DFT results

Task: estimate the r²SCAN+rVV10 result for a neutral P atom on N's site in unpassivated clean InN(10-10) surface (1.61 nm² cell).
Answer: bond-averaged d(P–host) for P in the surface atomic layer 2.50 Å, average P–host bond length for P in the second atomic layer 2.48 Å, mean P–host bond length with P two atomic layers below the topmost layer 2.47 Å, average P bond length to host neighbours, 4th atomic layer 2.44 Å and mean bond length ⟨d(P–host)⟩ for P at a site in the 6th atomic layer 2.44 Å